| crystal | method | remark | zero-frequency dielectric constant |
|---|---|---|---|
| amorphous Ta67Ge24Ba9 oxide | r²SCAN | a learned potential made the glass | 15.645 |
| amorphous SiCN:H (55 at.% Si, 12 at.% C, 28 at.% N and 5 at.% H, 2.424 g/cc) | r²SCAN | a learned potential made the glass | 11.258 |
| amorphous Ta93Si7 oxide | r²SCAN | a learned potential made the glass | 16.460 |
| amorphous Ta59Hf29Al12 oxide | r²SCAN | a learned potential made the glass | 15.567 |
| amorphous Zn–Ga–Sn–O (20.9 at.% Zn, 13.6 at.% Ga, 8.1 at.% Sn and 57.4 at.% O) | r²SCAN | a learned potential made the glass | 12.435 |
| amorphous Si38Zn37B25 oxide | r²SCAN | a learned potential made the glass | 6.350 |
| amorphous Hf–Y–O (31.6 at.% Hf, 2 at.% Y and 66.3 at.% O) | r²SCAN | a learned potential made the glass | 18.192 |
| amorphous Ti–Te–O (28 at.% Ti, 5.3 at.% Te and 66.7 at.% O) | r²SCAN | a learned potential made the glass | 26.385 |
| amorphous GeTeS (atomic ratio Ge:Te:S = 21:65:14) | r²SCAN | a learned potential made the glass | 25.414 |
| amorphous Ti57La28Bi9Pb6 oxide | r²SCAN | a learned potential made the glass | 25.827 |
| amorphous Al–Ge–O (25.1 at.% Al, 12.4 at.% Ge and 62.5 at.% O) | r²SCAN | a learned potential made the glass | 9.135 |
| amorphous Hf48La23Al22Ta7 oxide | r²SCAN | a learned potential made the glass | 19.474 |
| amorphous Si–B–Ca–O–N (27.9 at.% Si, 7.6 at.% B, 6.8 at.% Ca, 24.8 at.% O and 32.9 at.% N) | r²SCAN | a learned potential made the glass | 8.263 |
| amorphous Si66B23Al6Zr5 oxynitride with 40% N | r²SCAN | a learned potential made the glass | 6.385 |
| amorphous Ti–Ga–O (28.8 at.% Ti, 5.5 at.% Ga and 65.8 at.% O) | r²SCAN | a learned potential made the glass | 28.347 |
| amorphous Si–B–Al–Zr–O (14.1 at.% Si, 10.1 at.% B, 7.2 at.% Al, 4.7 at.% Zr and 63.8 at.% O) | r²SCAN | a learned potential made the glass | 5.597 |